Calculated properties

DD-r2SCANH with spin-orbit coupling run on Cd7Zn2(OH)Se2S6Cl [P2_1/m, #11] finished: energy by which the lowest direct gap exceeds the band gap with the DD-r2SCANH functional = 0.00 eV
DD-r2SCANH with spin-orbit coupling run on TlPF6 (thallium hexafluorophosphate) [R-3, #148] finished: energy by which the lowest direct gap exceeds the band gap with the DD-r2SCANH functional = 0.07 eV
DD-r2SCANH with spin-orbit coupling run on ZnUO4 (zinc uranate) [P2/c, #13] finished: energy by which the lowest direct gap exceeds the band gap with the DD-r2SCANH functional = 0.07 eV
DD-r2SCANH with spin-orbit coupling run on Cu2GeO3 [Cc] finished: energy by which the lowest direct gap exceeds the band gap with the DD-r2SCANH functional = 0.14 eV
DD-r2SCANH with spin-orbit coupling run on BaSr2Nb6F20 [P2_1/m, #11] finished: energy by which the lowest direct gap exceeds the band gap with the DD-r2SCANH functional = 0.00 eV
DD-r2SCANH with spin-orbit coupling run on YInSe2 [R-3m, #166] finished: energy by which the lowest direct gap exceeds the band gap with the DD-r2SCANH functional = 0.98 eV
DD-r2SCANH with spin-orbit coupling run on MgIn10Se10S6 [Cm] finished: energy by which the lowest direct gap exceeds the band gap with the DD-r2SCANH functional = 0.02 eV
DD-r2SCANH with spin-orbit coupling run on LiBaSrBiSe [P6_3mc, #186] finished: energy by which the lowest direct gap exceeds the band gap with the DD-r2SCANH functional = 0.58 eV
DD-r2SCANH with spin-orbit coupling run on Ba2PaSb3 [C2/m, #12] finished: energy by which the lowest direct gap exceeds the band gap with the DD-r2SCANH functional = 0.10 eV
DD-r2SCANH with spin-orbit coupling run on K2BiTeS [P-1, #2] finished: energy by which the lowest direct gap exceeds the band gap with the DD-r2SCANH functional = 0.03 eV
DD-r2SCANH with spin-orbit coupling run on Ra2ZnTeO6 [P-3m1, #164] finished: energy by which the lowest direct gap exceeds the band gap with the DD-r2SCANH functional = 0.00 eV
DD-r2SCANH with spin-orbit coupling run on GeSi35C36 [P3m1, #156] finished: energy by which the lowest direct gap exceeds the band gap with the DD-r2SCANH functional = 1.69 eV
DD-r2SCANH with spin-orbit coupling run on Zn3Se2S [Imm2, #44] finished: energy by which the lowest direct gap exceeds the band gap with the DD-r2SCANH functional = 0.00 eV
DD-r2SCANH run on (SF6)(F2) [R-3, #148] finished: energy by which the lowest direct gap exceeds the band gap with the DD-r2SCANH functional = 0.03 eV
DD-r2SCANH with spin-orbit coupling run on Ca4Au2Se3 [P-3m1, #164] finished: energy by which the lowest direct gap exceeds the band gap with the DD-r2SCANH functional = 0.58 eV
DD-r2SCANH with spin-orbit coupling run on CsNbSe2 [P6_3/mmc, #194] finished: energy by which the lowest direct gap exceeds the band gap with the DD-r2SCANH functional = 0.41 eV
DD-r2SCANH with spin-orbit coupling run on SrO [Pm-3m] finished: energy by which the lowest direct gap exceeds the band gap with the DD-r2SCANH functional = 0.03 eV
DD-r2SCANH with spin-orbit coupling run on RbCu2TaTe2Se2 [Ama2, #40] finished: energy by which the lowest direct gap exceeds the band gap with the DD-r2SCANH functional = 0.06 eV
DD-r2SCANH with spin-orbit coupling run on Mg2HgCdS4 [I-42m, #121] finished: energy by which the lowest direct gap exceeds the band gap with the DD-r2SCANH functional = 0.00 eV
DD-r2SCANH with spin-orbit coupling run on LiZn6IO4F12 [Pmmm, #47] finished: energy by which the lowest direct gap exceeds the band gap with the DD-r2SCANH functional = 0.00 eV
DD-r2SCANH with spin-orbit coupling run on Ga2O3 (gallium(III) oxide) [R-3m, #166] finished: energy by which the lowest direct gap exceeds the band gap with the DD-r2SCANH functional = 0.00 eV
DD-r2SCANH run on MgTiN2 [R-3m, #166] finished: energy by which the lowest direct gap exceeds the band gap with the DD-r2SCANH functional = 1.15 eV
DD-r2SCANH with spin-orbit coupling run on KAcTe2 [R-3m] finished: energy by which the lowest direct gap exceeds the band gap with the DD-r2SCANH functional = 0.47 eV
DD-r2SCANH with spin-orbit coupling run on SrCaAlSbO6 [Pc, #7] finished: energy by which the lowest direct gap exceeds the band gap with the DD-r2SCANH functional = 0.00 eV
DD-r2SCANH with spin-orbit coupling run on SrAs2O6 [P-31m, #162] finished: energy by which the lowest direct gap exceeds the band gap with the DD-r2SCANH functional = 0.25 eV
DD-r2SCANH run on Ca2SiS4 [Pnma] finished: energy by which the lowest direct gap exceeds the band gap with the DD-r2SCANH functional = 0.00 eV
DD-r2SCANH with spin-orbit coupling run on ScAlGe3O9 [P-1, #2] finished: energy by which the lowest direct gap exceeds the band gap with the DD-r2SCANH functional = 0.00 eV
DD-r2SCANH with spin-orbit coupling run on ZnBe3Se4 [Cm, #8] finished: energy by which the lowest direct gap exceeds the band gap with the DD-r2SCANH functional = 0.35 eV
DD-r2SCANH with spin-orbit coupling run on Zr2O(AsO4)2 [C2/m] finished: energy by which the lowest direct gap exceeds the band gap with the DD-r2SCANH functional = 0.00 eV
DD-r2SCANH run on BeAl2SiN4 [Pc, #7] finished: energy by which the lowest direct gap exceeds the band gap with the DD-r2SCANH functional = 0.09 eV
DD-r2SCANH with spin-orbit coupling run on MgCdSn2As4 [I-4, #82] finished: energy by which the lowest direct gap exceeds the band gap with the DD-r2SCANH functional = 0.00 eV
DD-r2SCANH with spin-orbit coupling run on 2H-molybdenum disulphide [P6_3/mmc, #194] finished: energy by which the lowest direct gap exceeds the band gap with the DD-r2SCANH functional = 0.63 eV